{"formula": "rhombohedral ordered Ge2Sn0.5Si0.5N4", "sg": "R3m, rhombohedral", "case": "neutral Si_Ge defect (6-fold site), 28-atom supercell, referenced to the pure elements", "xc": "DFT (PBE)", "ΔEf [eV]": -2.08}
{"formula": "monoclinic WSSe", "sg": "Pm, monoclinic", "case": "neutral V_Se defect (site 3 of 4), 24-atom supercell, referenced to the pure elements", "xc": "DFT (LDA)", "remark": "doubtful: it includes the strain energy of another functional's geometry", "ΔEf [eV]": 3.21}
{"formula": "Y2Nb2N4SeS", "sg": "P-6m2", "case": "C substituting for N (3-fold site), 25% C", "xc": "HSEsol", "calculated largest Eg near the Fermi energy [eV]": 0.398, "calculated E_gap (HOMO-LUMO) [eV]": 0.398, "net spin magnetization integrated over the cell [Bohr magnetons]": 1, "largest local magnetic moment (spin contribution) [Bohr magnetons]": 0.314}
{"formula": "monoclinic CuCrHfSe4", "sg": "P2/m, monoclinic", "case": "neutral Cu_Cr defect, calculated in a cell of 28 atoms", "xc": "DFT (PBEsol)", "net spin magnetization integrated over the cell [Bohr magnetons]": 8.92, "largest local magnetic moment (spin contribution) [Bohr magnetons]": 2.829}